Formula & Symmetry & Theory & Remark & Largest atomic moment [μB] & Magnetisation [T] & Size of the spin polarisation at Fermi level [%] & Lead of parallel spins over the best other order [meV per magnetic atom] \\
\hline
La$_{3}$Sn$_{2}$Si & C2/c, #15 & r2SCAN meta-GGA & the magnetic order is undecided & 0.06 & 0.02 & 17 & 0.0 \\